BH2 adsorbed on Ru(0001) precovered with 3.1 Me-amd per nm² (1.59 nm² cell, Me-amd: N,N'-dimethylacetamidinate) was studied in RPBE//rev-vdW-DF2 (remark: the same calculation in rev-vdW-DF2 missed its lab check on clean surfaces; the clean surface's cell may differ in width), where its adsorption energy difference from the bare surface (positive if weaker) equals 0.42 eV.

An O–B defect pair (OAs–BGa) in gallium arsenide (GaAs) (charge +1, Cs symmetry, local vibrational mode: the 2nd highest of 4) was studied in r2SCAN (remark: the structure may be metastable in r2SCAN), where its harmonic vibrational frequency equals 520 1/cm, its harmonic mode frequency ω (64-site supercell, Brillouin zone sampled at one point) equals 526 1/cm, its harmonic wavenumber after ¹⁶O → ¹⁸O isotopic substitution of the defect's oxygen equals 518 1/cm and its mode wavenumber in the harmonic approximation (defect B as B-10 rather than B-11) equals 543 1/cm.

Within r2SCAN+rVV10, the ligand transfer F* + SiCl4 → Cl* + SiFCl3, which hands Cl to a top Zr atom (originally bonded to 6 F; already with 1 Cl in place of as many F) on β-ZrF4(100) (1.54 nm² cell) is found to have an interatomic Cl-Zr distance in the activated complex (bond made by the reaction) of 2.70 angstrom, an interatomic Si-F distance in the activated complex (bond made by the reaction) of 1.84 angstrom, a Si-Cl separation at the saddle point (bond broken in the reaction) of 2.36 angstrom and an ω_imag at the TS, lower bound on its absolute value of 69 1/cm.

Within r2SCAN+rVV10, a surface N atom (bonded to 3 Si; 2.0 Å below the adsorbate-free surface's top heavy atom; one of 2 alike) beside reacted SiCl4 (split into Cl2Si (on N) and 2 × Cl (on Si)) on bare β-Si3N4 (10-10) surface (coverage 0.76 per nm²) (remark: other products may be lower) is found to have a d_min(N–Si) of 1.73 angstrom and a longest N–Si bond of 1.79 angstrom.